Simulation summary

DFT (r2SCAN) predicts that BaAu2H2 in P-6m2 has an enthalpy of formation of -0.5 eV per atom.
DFT (r2SCAN) gives Bi₂Hf₃PdZr₃ in P6̄2m an enthalpy of formation of -0.4 eV per atom.
DFT (r2SCAN) predicts that MgTi3N4 in Cmmm has an enthalpy of formation of -1.8 eV per atom.
r²SCAN+rVV10 predicts that I₅K₂NORu in Pnma has an enthalpy of formation of -0.8 eV per atom.
r²SCAN+rVV10 gives NbO2I in P4mm an enthalpy of formation of -2.0 eV per atom.
optB86b-vdW gives BrCsF in P4/mmm an enthalpy of formation of -1.7 eV per atom.
DFT (r2SCAN) gives PbSrTl₅Tm in Immm an enthalpy of formation of -0.3 eV per atom.
r²SCAN+rVV10 predicts that LiAcSb2Se in P21/m has an enthalpy of formation of -1.2 eV per atom.
hybrid DFT (HSE06) predicts that BiRbS₂ in R3̄m has an enthalpy of formation of -0.8 eV per atom.
r²SCAN+U predicts that LiCo2CrO4 in Cmmm has an enthalpy of formation of -1.8 eV per atom.
When CNBr (Pmmn) is measured, the formation enthalpy is 33.58 kcal/mol, or 0.4854 eV/atom (298 K). r²SCAN+D4 predicts that CNBr in Pmmn has an enthalpy of formation of 0.5 eV per atom.
DFT (r2SCAN) predicts that Ge₂Li₂Ni in I4₁/amd has an enthalpy of formation of -0.3 eV per atom.
DFT-PBEsol predicts that BaIr₂Mg₂ in P4/mmm has an enthalpy of formation of -0.2 eV per atom.
r²SCAN+rVV10 gives CdS₄SiSn in I4̄ an enthalpy of formation of -0.6 eV per atom.
DFT (r2SCAN) predicts that BeGeOs in P4/nmm has an enthalpy of formation of -0.1 eV per atom.
r²SCAN+rVV10 predicts that Cl₆Mg₃Tl₂ in P3̄m1 has an enthalpy of formation of -1.8 eV per atom.